{"compound": "Na3Pr2YO6", "space_group": "C2/m", "method": "r²SCAN+rVV10", "vertical energy gap from the conduction band edge to the next band up [eV]": 0.86, "minimum energy spacing between the highest and second-highest valence bands near the band edge [eV]": 0.00, "lowest hole effective mass in any crystal direction [m₀]": 3.54, "largest principal effective mass of holes [m₀]": 6.40, "magnitude of the exchange splitting of the valence band edge [eV]": 0.00, "separation ΔE between the top valence band and the next lower band at the hole band edge [eV]": 0.13}
{"compound": "monoclinic GeAs2O7", "space_group": "P21", "method": "r²SCAN+rVV10", "vertical energy gap from the conduction band edge to the next band up [eV]": 2.18, "minimum energy spacing between the highest and second-highest valence bands near the band edge [eV]": 0.00, "lowest hole effective mass in any crystal direction [m₀]": 3.15, "largest principal effective mass of holes [m₀]": 11.02, "magnitude of the exchange splitting of the valence band edge [eV]": 0.00, "separation ΔE between the top valence band and the next lower band at the hole band edge [eV]": 0.18}